| compound | case | method | remark | energy relative to the polar Pca21 phase [meV per formula unit] |
|---|---|---|---|---|
| t-Hf0.75Zr0.25O2:Y (P42/nmc) with 12.5% Y on the cation sublattice and 3.12% charge-compensating V_O on the O sublattice | relaxed lattice parameters and positions (zero stress), one Hf21Zr7Y4O62 SQS, no configurational averaging | LDA | the same calculation in r2SCAN+rVV10 missed its lab check | -22.7 |
| antipolar orthorhombic (Pbca) Hf0.5Zr0.5O2 with Al on 6.25% of the cation sites, Gd on 6.25% of the cation sites and compensating vacancies on 3.12% of the O sites | stress-free, one quasi-random Hf14Zr14Al2Gd2O62 cell | r2SCAN+rVV10 | not checked against measurements | -18.1 |
| t-ZrO2:Na (P42/nmc) with 6.25% Na on the cation sublattice and 4.69% charge-compensating V_O on the O sublattice | relaxed lattice parameters and positions (zero stress), one Zr30Na2O61 SQS, no configurational averaging | PBEsol | the same calculation in r2SCAN+rVV10 missed its lab check | -51.7 |
| antipolar orthorhombic (Pbca) ZrO2 with Se on 3.12% of the anion sites | Zr32O62Se2 supercell, zero stress | LDA | not checked against measurements | -18.0 |